Computed values

monoclinic BiBa2SbO6; OFR2 (remark: doubtful: it includes the strain energy of another functional's geometry); mixing enthalpy with respect to P-1 BaBiO3 and P-1 BaSbO3 -119.9 meV/atom